We ran B3LYP-D4/C-PCM on the third transition state in the aqueous cleavage of the In-O bond of In(OH)2(H2O)-OGa(OH)2(H2O) (a cluster model of an oxide of In, Ga, Zn or Sn, such as IGZO or ITO) by H2O2 (keeping its O-O bond) (3 further explicit waters, etchant at 1 mol/L, a path on which the metal first binds the new group; at this point: In-O breaks) and found that its length of the In–O bond to the leaving group is 3.289 angstrom and its imag. freq. (abs. value) is 63 cm^-1.

We ran r2SCAN + spin-orbit coupling on rock-salt ZrN (Fm-3m) (r2SCAN-optimized geometry) and found that its vF (Fermi-surface average) is 10.8 ×10⁵ m/s.

When the reaction [C2H3O2]* + HfCl4 → Cl* + [C2H3O2]HfCl3* at a full inhibitor layer of acetic acid (bound by AcOH + OH* → C2H3O2* + H2O; 6.7 per nm²), less one molecule per cell, on amorphous HfO2 with 6.7 OH per nm² (1.19 nm² cell) is calculated with ωB97M-V//r2SCAN+rVV10 (remark: not checked against measurements; an unconfirmed saddle; one patch of a glass that a learned potential made), the ΔETS (vs. separated reactants) is -0.43 eV and the barrier height measured from the adsorbed state is 1.38 eV.

When gaseous BH2(OH) (name: hydroxyborane) is calculated with CCSD(T)//ωB97X-D3(BJ) (remark: not checked against measurements), the IE_v is 12.14 eV and the adiabatic IP is 11.13 eV.

We ran PBEsol on r2SCAN+rVV10 geometries on rutile TiO2 with 1 Sn for Ti in 8 formula units ((001) film at +2% biaxial strain, space group P1, the ideal rutile cell's axes a ≤ b) (remark: this method missed its lab check) and found that its optical dielectric constant along the a axis is 6.41, its bb component of the electronic dielectric tensor is 6.43 and its ε∞ along c is 7.94.

When the surface reaction CH₂CH* + O* ⟶ CH₂C* + OH* on the Ru(10-11) slab is calculated with r2SCAN+rVV10//rev-vdW-DF2 (remark: not checked against measurements), the reaction energy relative to isolated adsorbed species, without coadsorbate interactions is -0.11 eV.

When a C atom (bonded to 2 O and C) of intact adsorbed acetic acid on half-monolayer (2×1) phase of O in triply coordinated sites on Mo(110) (surface concentration Γ = 0.89 nm⁻²) is calculated with RPBE ΔSCF on r2SCAN+rVV10 geometries, the Fermi-referenced C 1s XPS binding energy calibrated to a single measured peak is 287.43 eV.

We ran RPBE on rescaled r2SCAN geometries on a self-supporting film (orientation (110), thickness 0.61 nm) of NiAl (Pm-3m) (slab of 3 atomic layers, ordered O adlayer (8.6 atoms/nm²) on the top surface, 300 K, transport along [1-10]) (remark: not checked against measurements) and found that its ballistic conductance per unit width for a Fermi level shift of -0.2 eV is 2.51 G₀/nm, its ballistic conductance per unit width for a Fermi level shift of -0.1 eV is 2.73 G₀/nm, its ballistic conductance per unit width for a Fermi level shift of +0.1 eV is 3.15 G₀/nm and its ballistic conductance per unit width for a Fermi level shift of +0.2 eV is 2.69 G₀/nm.

We ran B3LYP-D4/C-PCM on the third transition state in the aqueous cleavage of the Si-N bond of Si(NHSiH3)2F-NHSiH3 (a cluster model of silicon nitride) by acid hydrolysis with H3O⁺ (3 further explicit waters, etchant at 1 mol/L, associative path; at this point: H transfer) and found that its length of the Si–N bond to the leaving group is 1.804 angstrom and its imag. freq. (abs. value) is 903 cm^-1.

We ran optB88-vdW//rev-vdW-DF2 on CH₃CH(a) → CH₂CH(a) + H(a) on the Ni(111) facet (remark: the same calculation in rev-vdW-DF2 missed its lab check) and found that its activation energy (Ea) relative to the adsorbed reactant state is 0.62 eV.

We ran HSE06 ΔSCF on r2SCAN geometries on an O atom (neighbours Ga at 1.83 Å (which has 4 O), Ga at 1.98 Å (4 O), In at 2.08 Å (6 O); 3.77 Å from the defect) at interstitial H (charge -1; as H on metal; nearest metals Ga at 1.8 Å, In at 1.9 Å, In at 2.7 Å, Ga at 2.9 Å and Ga at 3.4 Å) in a-InGaO (In:Ga = 1:2) (remark: not checked against measurements; a learned potential made the glass; usually not the lowest form at this charge; without the cell's charged background, about 0.2 eV higher per unit of positive charge) and found that its O 1s binding energy relative to the average for oxygen in the defect-free film is -0.29 eV.

When the band of the antisymmetric C-H stretch of CH3 bonded to N (the higher in wavenumber of 2 such; 3 modes per cell) at the reacting site after the step Si-H* + HfCp(NMe2)3 → Si-Hf(C5H5)(NMe2)2* + HNMe2 on H/Si(100)-(2×1) at 1 ML coverage (one H on each dimerized Si) (in-plane cell area of 1.2 nm²) is calculated with PBEsol (remark: not checked against measurements; the product may have lower forms; rough, from few k-points), the in-plane IR intensity per cell (x + y) is 60 km/mol.